Calculations on intermetallic CrRuIr<sub>2</sub> (P4/mmm, no. 123) (with the lattice vectors of NbRuIr<sub>2</sub>) with MACE-MPA-0 (machine-learned potential) yield an elastic constant C44 of 175.5 GPa, a Poisson's ratio (Hill average) of 0.171, a longitudinal speed of sound in a polycrystal of 5.261 km/s, a transverse speed of sound in a polycrystal of 3.315 km/s and an elastic Debye temperature of 438.8 K.